Ag<sub>2</sub>BeSnSe<sub>4</sub> (I-42m, tetragonal), Ag<sub>Sn</sub> defect / the study of a defect in DD-RSH-CAM (with r2SCAN+rVV10's lattice and size correction) / defect's acceptor level by DD-RSH-CAM, above the valence-band top: 0.63 eV / defect's deepest level by DD-RSH-CAM, from the nearer band edge: 0.34 eV
beta-cadmium diphosphide, H<sub>i</sub> defect / the study of a defect in DD-RSH-CAM (with r2SCAN's lattice and size correction) / defect's acceptor level by DD-RSH-CAM, above the valence-band top: 1.55 eV / defect's deepest level by DD-RSH-CAM, from the nearer band edge: 0.64 eV / interstitial hydrogen's donor level below the conduction-band bottom, by DD-RSH-CAM: 0.64 eV / formation energy of interstitial H⁺ at the valence-band top, from H2 gas, by DD-RSH-CAM: 0.36 eV
orthorhombic silicon diarsenide, H<sub>i</sub> defect / the study of a defect in DD-RSH-CAM (with r2SCAN+rVV10's lattice and size correction) / defect's acceptor level by DD-RSH-CAM, above the valence-band top: 0.95 eV / defect's deepest level by DD-RSH-CAM, from the nearer band edge: 0.64 eV / interstitial hydrogen's donor level below the conduction-band bottom, by DD-RSH-CAM: 0.64 eV / formation energy of interstitial H⁺ at the valence-band top, from H2 gas, by DD-RSH-CAM: 0.77 eV
8H-SiC (P63mc), Cr on Si's site / the study of a defect in DD-RSH-CAM (with r2SCAN's lattice and size correction) / defect's acceptor level by DD-RSH-CAM, above the valence-band top: 2.36 eV / defect's deepest level by DD-RSH-CAM, from the nearer band edge: 0.52 eV
SnGe<sub>7</sub>Te<sub>8</sub> (R3m, rhombohedral), V<sub>Sn</sub> defect / a hydrogen-like model (on r2SCAN+rVV10's band mass) (remark: a hydrogen-like estimate) / defect's acceptor level by DD-RSH-CAM, above the valence-band top: 0.00 eV / defect's deepest level by DD-RSH-CAM, from the nearer band edge: 0.00 eV
Zn<sub>4</sub>Te<sub>3</sub>Se (P-43m, cubic), Ag<sub>Zn</sub> defect / the study of a defect in DD-RSH-CAM (in r2SCAN+rVV10's lattice) / defect's acceptor level by DD-RSH-CAM, above the valence-band top: 0.37 eV / defect's deepest level by DD-RSH-CAM, from the nearer band edge: 0.37 eV
BaCu<sub>2</sub>O<sub>2</sub> (I4<sub>1</sub>/amd, tetragonal), H<sub>i</sub> defect / the study of a defect in DD-RSH-CAM (with r2SCAN+rVV10's lattice and size correction) / defect's acceptor level by DD-RSH-CAM, above the valence-band top: 2.88 eV / defect's deepest level by DD-RSH-CAM, from the nearer band edge: 1.41 eV / interstitial hydrogen's donor level below the conduction-band bottom, by DD-RSH-CAM: 1.41 eV / formation energy of interstitial H⁺ at the valence-band top, from H2 gas, by DD-RSH-CAM: -0.44 eV
MgGeAs2 (I-42d), interstitial H / the study of a defect in DD-RSH-CAM (with r2SCAN+rVV10's lattice and size correction) / defect's acceptor level by DD-RSH-CAM, above the valence-band top: 1.21 eV / defect's deepest level by DD-RSH-CAM, from the nearer band edge: 0.57 eV / interstitial hydrogen's donor level below the conduction-band bottom, by DD-RSH-CAM: 0.57 eV / formation energy of interstitial H⁺ at the valence-band top, from H2 gas, by DD-RSH-CAM: 0.70 eV
Ag2HgSnTe3S (Cm), silver-on-mercury antisite defect / the study of a defect in DD-RSH-CAM (with r2SCAN+rVV10's lattice and size correction) / defect's acceptor level by DD-RSH-CAM, above the valence-band top: 0.08 eV / defect's deepest level by DD-RSH-CAM, from the nearer band edge: 0.08 eV
Mg2C (Fm-3m), interstitial H / the study of a defect in DD-RSH-CAM (with r2SCAN's lattice and size correction) / defect's acceptor level by DD-RSH-CAM, above the valence-band top: 1.47 eV / defect's deepest level by DD-RSH-CAM, from the nearer band edge: 0.08 eV / interstitial hydrogen's donor level below the conduction-band bottom, by DD-RSH-CAM: 0.08 eV / formation energy of interstitial H⁺ at the valence-band top, from H2 gas, by DD-RSH-CAM: -0.12 eV
tellurium tetrafluoride (TeF<sub>4</sub>) (P2<sub>1</sub>2<sub>1</sub>2<sub>1</sub>, orthorhombic), V<sub>F</sub> defect / the study of a defect in DD-RSH-CAM (with r2SCAN+rVV10's lattice and size correction) / defect's acceptor level by DD-RSH-CAM, above the valence-band top: 4.99 eV / defect's deepest level by DD-RSH-CAM, from the nearer band edge: 3.38 eV / anion vacancy's donor level below the conduction-band bottom, by DD-RSH-CAM: 3.38 eV
beta-gallia (C2/m, monoclinic), Cu<sub>Ga</sub> defect / the study of a defect in DD-RSH-CAM (with r2SCAN's lattice and size correction) / defect's acceptor level by DD-RSH-CAM, above the valence-band top: 2.58 eV / defect's deepest level by DD-RSH-CAM, from the nearer band edge: 2.58 eV
(NO<sub>2</sub>)<sub>2</sub>(S<sub>3</sub>O<sub>10</sub>) (Cc, monoclinic), H<sub>i</sub> defect / the study of a defect in DD-RSH-CAM (with r2SCAN+rVV10's lattice and size correction) / defect's acceptor level by DD-RSH-CAM, above the valence-band top: 4.34 eV / defect's deepest level by DD-RSH-CAM, from the nearer band edge: 3.62 eV / interstitial hydrogen's donor level below the conduction-band bottom, by DD-RSH-CAM: 4.26 eV / formation energy of interstitial H⁺ at the valence-band top, from H2 gas, by DD-RSH-CAM: -3.89 eV
SnO (Pmn21), Na on Sn's site / a hydrogen-like model (on r2SCAN+rVV10's band mass) (remark: a hydrogen-like estimate) / defect's acceptor level by DD-RSH-CAM, above the valence-band top: 0.07 eV / defect's deepest level by DD-RSH-CAM, from the nearer band edge: 0.07 eV
gallium(III) arsenide (GaAs), Na<sub>Ga</sub> defect / the study of a defect in DD-RSH-CAM (with r2SCAN's lattice and size correction) / defect's acceptor level by DD-RSH-CAM, above the valence-band top: 0.53 eV / defect's deepest level by DD-RSH-CAM, from the nearer band edge: 0.75 eV
boron carbide (B<sub>4</sub>C) (Cm, monoclinic), Cu<sub>i</sub> defect / the study of a defect in DD-RSH-CAM (with r2SCAN's lattice and size correction) / defect's acceptor level by DD-RSH-CAM, above the valence-band top: 3.38 eV
sulfur(IV) oxide (SO<sub>2</sub>) (Aea2, orthorhombic), H<sub>i</sub> defect / the study of a defect in DD-RSH-CAM (with r2SCAN+rVV10's lattice and size correction) / defect's acceptor level by DD-RSH-CAM, above the valence-band top: 6.02 eV / defect's deepest level by DD-RSH-CAM, from the nearer band edge: 3.28 eV / interstitial hydrogen's donor level below the conduction-band bottom, by DD-RSH-CAM: 3.28 eV / formation energy of interstitial H⁺ at the valence-band top, from H2 gas, by DD-RSH-CAM: -3.08 eV
KLi2PSe4 (I-42m), interstitial H / the study of a defect in DD-RSH-CAM (on r2SCAN+rVV10's structures) / defect's acceptor level by DD-RSH-CAM, above the valence-band top: 2.25 eV / defect's deepest level by DD-RSH-CAM, from the nearer band edge: 0.81 eV / interstitial hydrogen's donor level below the conduction-band bottom, by DD-RSH-CAM: 0.81 eV
Al2SbAs (P-4m2), interstitial F / the study of a defect in DD-RSH-CAM (on r2SCAN+rVV10's structures) / defect's acceptor level by DD-RSH-CAM, above the valence-band top: 0.50 eV / defect's deepest level by DD-RSH-CAM, from the nearer band edge: 0.50 eV
HgZn<sub>2</sub>Te<sub>3</sub> (Cc, monoclinic), O<sub>i</sub> defect / the study of a defect in DD-RSH-CAM (with r2SCAN+rVV10's lattice and size correction) / defect's acceptor level by DD-RSH-CAM, above the valence-band top: 1.26 eV / defect's deepest level by DD-RSH-CAM, from the nearer band edge: 0.54 eV
(N<sub>3</sub>S<sub>4</sub>)(NO<sub>3</sub>) (P2<sub>1</sub>/c, monoclinic), H<sub>i</sub> defect / the study of a defect in DD-RSH-CAM (with r2SCAN+rVV10's lattice and size correction) / defect's acceptor level by DD-RSH-CAM, above the valence-band top: 3.15 eV / defect's deepest level by DD-RSH-CAM, from the nearer band edge: 1.53 eV / interstitial hydrogen's donor level below the conduction-band bottom, by DD-RSH-CAM: 1.53 eV / formation energy of interstitial H⁺ at the valence-band top, from H2 gas, by DD-RSH-CAM: -2.23 eV
K<sub>2</sub>SiAs<sub>2</sub> (Ibam, orthorhombic), H<sub>i</sub> defect / the study of a defect in DD-RSH-CAM (on r2SCAN+rVV10's structures) / defect's acceptor level by DD-RSH-CAM, above the valence-band top: 1.34 eV / defect's deepest level by DD-RSH-CAM, from the nearer band edge: 0.78 eV / interstitial hydrogen's donor level below the conduction-band bottom, by DD-RSH-CAM: 0.78 eV
LaCuW2O8 (P-1), N on O's site / the study of a defect in DD-RSH-CAM (on r2SCAN's structures) / defect's acceptor level by DD-RSH-CAM, above the valence-band top: 2.62 eV
PbGe(BO3)2 (R-3), interstitial H / the study of a defect in DD-RSH-CAM (with r2SCAN+rVV10's lattice and size correction) / defect's acceptor level by DD-RSH-CAM, above the valence-band top: 4.17 eV / defect's deepest level by DD-RSH-CAM, from the nearer band edge: 2.73 eV / interstitial hydrogen's donor level below the conduction-band bottom, by DD-RSH-CAM: 2.73 eV / formation energy of interstitial H⁺ at the valence-band top, from H2 gas, by DD-RSH-CAM: -2.32 eV